When the reaction Ta(NtBu)(NMe2)3 → Ta(NtBu)(NMe2)2* + NMe2* (Ta(NtBu)(NMe2)3 = (tert-butylimido)tris(dimethylamido)tantalum) at a full inhibitor layer of butanethiol (bound by BuSH → C4H9S* + ½ H2; 5.7 per nm²), less one molecule per cell, on clean Ru(0001) (1.57 nm² cell, gas at 10 Pa) is calculated with transition-state theory on rev-vdW-DF2//r2SCAN+rVV10 (remark: not checked against measurements; a structure isn't fully relaxed; from a constrained structure, not a true saddle; the final products' energy is unknown; with estimated vibrations), the log10 of net reaction events per site per second at 150 °C, disregarding competing reactions is -66.6, the log10 of net reaction events per site per second at 250 °C, disregarding competing reactions is -55.2 and the log10 of net reaction events per site per second at 350 °C, disregarding competing reactions is -47.4. We ran optB88-vdW//r2SCAN+rVV10 on the reaction C5H13O2Si* + H2 → C5H14O2Si + H* at a full inhibitor layer of trimethoxy(propyl)silane (bound by Si(nPr)(OMe)3 + H* → SiC5H13O2* + CH4O; 1.8 per nm²) on TiN(111), with a full layer of O in the places of the next N, and H on one O in three (1.62 nm² cell) (remark: r2SCAN+rVV10 missed its lab check on layers' densities and losses) and found that its reaction energy before product desorption, relative to the separated reactants is 1.16 eV, its reaction energy between isolated reactants and isolated products is 2.44 eV and its desorption energy of the gaseous by-product is 1.27 eV. We ran transition-state theory on r2SCAN+rVV10 on tetrakis(dimethylamido)hafnium adsorbed on a full inhibitor layer of pinacolborane (bound by HBpin + H* → BC6H12O2* + H2; 1.7 per nm²), less one molecule per cell, on amorphous Si3N4 with 4.3 NH2 and 4.3 NH per nm² (1.16 nm² cell) (remark: not checked against measurements; crowded by its periodic images; one patch of a glass that a learned potential made; the slab has a lower form; with estimated vibrations) and found that its Arrhenius desorption activation energy of the intact molecule at 250 °C is 1.23 eV, its log10 of the attempt frequency for molecular desorption in s⁻¹ at 250 °C is 24.7, its log10(k_des/s⁻¹) for molecular desorption at 150 °C is 10.1 and its log10(k_des/s⁻¹) for molecular desorption at 250 °C is 12.9. We ran transition-state theory on r2SCAN+rVV10 on the reaction O-H* + NiCp2 → O-Ni(C5H5)* + CpH (NiCp2 = bis(cyclopentadienyl)nickel) at a full inhibitor layer of (dimethylamino)trimethylsilane (bound by SiMe3(NMe2) + H* → SiC3H9* + C2H7N; 0.7 per nm²) on methylated amorphous SiO2 with 2.8 Si-CH3/nm² and 1.4 OH/nm² (model of SiOCH) (1.45 nm² cell, gas at 10 Pa) (remark: not checked against measurements; one patch of a glass that a learned potential made; the slab may have a lower form; with estimated vibrations) and found that its log10[k_des(product) (s⁻¹)] at 250 °C is 11.2 and its log10 of the fraction of impinging molecules that react at 250 °C is -13.8.